Calculated properties

## amorphous InGaZnO4, O atom (bonded to 2 In, 1 Ga and 1 Zn; 3.29 Å from the defect) at an O vacancy (charge 0; the missing O was bonded to 1 In and 3 Zn; nearest metals Zn at 1.7 Å, Zn at 1.9 Å, In at 2.0 Å, Zn at 2.5 Å and Ga at 3.5 Å)
HSE06 on r²SCAN geometries results
remark: such values missed their lab check; a learned potential made the glass; it may ionize in a larger cell
¹⁷O quadrupole coupling C_Q (eQV_zz/h): 1.52 MHz